gallium vacancy near the interface of Al₂SiO₅ with the (0001) surface of GaN, 4.1 Å into the GaN from interface 2, the N face, (000-1), of GaN against Al2SiO5, at a site bonded to 4 N
functional: HSE06
remark: one site in one model
total spin moment in charge state -3: 0.00 Bohr magnetons
smallest N-N interatomic distance across the vacant site (charge state -3): 3.45 Å

Si4O5N2 on Si(001), Si dangling bond (backed by three Si, a model of the Pb1 centre) with As in place of the Si near the interface, 1.1 Å into the Si from interface 2
functional: HSE06
remark: one site in one model
total spin moment in charge state +1: 1 Bohr magnetons
nearest-neighbour distance of the As atom (As–Si), q = +1: 2.347 Å
IAO charge of the As atom, charge state +1: -0.06 e
Hirshfeld spin on the main spin-bearing atom, As, q = +1: 0.64 Bohr magnetons

interstitial C near the SiO₂/4H-SiC interfaces on both polar faces (model 3), 4.9 Å into the amorphous SiO2 from interface 1, the Si face, (0001), of 4H-SiC against SiO2, bonded to 1 O + 1 Si at charge +2, bonded to 1 O + 2 Si at charge -1
functional: HSE06
remark: one site in one model
total spin moment in charge state +1: 1 Bohr magnetons
nearest-neighbour distance of the C atom (C–O), q = +1: 1.211 Å
IAO charge of the C atom, charge state +1: 0.12 e
Hirshfeld spin on the main spin-bearing atom, C, q = +1: 0.61 Bohr magnetons

Ge dangling bond (backed by two Ge and one O) with added O near the interface of GeO2 on Ge(001), 0.8 Å into the Ge from interface 1
functional: HSE06
remark: one site in one model; the passivant also bonds to other atoms; its depth differs with its charge
total spin moment in charge state -1: 0.00 Bohr magnetons
nearest-neighbour distance of the O atom (O–Ge), q = -1: 1.748 Å
IAO charge of the O atom, charge state -1: -0.79 e

Si₂N₂O on a Si(001) substrate, Si dangling bond (backed by three Si, a centre of the Pb family) with added F near the interface, 0.9 Å into the Si from interface 1
functional: HSE06
remark: one site in one model
total spin moment in charge state 0: 0.00 Bohr magnetons
nearest-neighbour distance of the F atom (F–Si), q = 0: 1.628 Å
IAO charge of the F atom, charge state 0: -0.53 e

O vacancy with 2 N in place of 2 O beside it near the interface of Al2O3 on As-terminated In0.5Ga0.5As(001), 1.0 Å into the amorphous Al2O3 from interface 1, the upper As-terminated (001) face of In0.5Ga0.5As against Al2O3
functional: HSE06
remark: one site in one model
total spin moment in charge state -2: 0.00 Bohr magnetons

Ti on Al's site near the interface of amorphous Al2O3 on amorphous InGaZnO4, 0.5 Å into the amorphous Al2O3 from interface 2, at a site bonded to 4 O
functional: HSE06
remark: one site in one model
total spin moment in charge state 0: 1 Bohr magnetons
nearest-neighbour distance of the Ti atom (Ti–O), q = 0: 1.826 Å
IAO charge of the Ti atom, charge state 0: 1.36 e
Hirshfeld spin on the main spin-bearing atom, Ti, q = 0: 0.84 Bohr magnetons

OH₂ at an sulfur site in freestanding monolayer 2H-MoS₂
functional: HSE06
remark: the same atoms are lower as another defect; such sites, shapes and spins missed their lab check
net spin polarization N_↑ − N_↓ in the +2 charge state: 0.0 Bohr magnetons
net spin polarization N_↑ − N_↓ in the +1 charge state: 1 Bohr magnetons
net spin polarization N_↑ − N_↓ in the 0 charge state: 0.0 Bohr magnetons
net spin polarization N_↑ − N_↓ in the -1 charge state: 1 Bohr magnetons